Simulation summary

Within r²SCAN, Ar_i migration in TiAl3 in I4/mmm (equilibrium site Ar in place of an ejected Al, saddle of highest energy on the (001) in-plane path, Ar with 4 nearest Al and 2 nearest Ti, host Al moved off lattice sites) is found to have a minimum Ar-Al distance of 2.27 Å, a minimum Ar-Ti distance of 2.53 Å, a distance from Ar to the nearest ideal Al lattice site (vacant) of 1.35 Å and a jump length of Ar of 2.26 Å.